formula, system, theory, remark, "modification-induced vacuum level shift, measured against the potential deep inside the slab [eV]"
GaN(0001) with 0.75 ML F (relative to top-layer Ga) and 7.6 HF nm⁻² adsorbed, cell area 1.05 nm², rev-vdW-DF2//r2SCAN+rVV10, "a rebuilt layer, which a real surface needn't reach; the polar slab has an unscreened field", -0.36
"rearranged form of bare monoclinic ZrO2(001), after replacing 2.8 O per nm² by S", cell area 1.07 nm², r2SCAN+rVV10, -, 0.54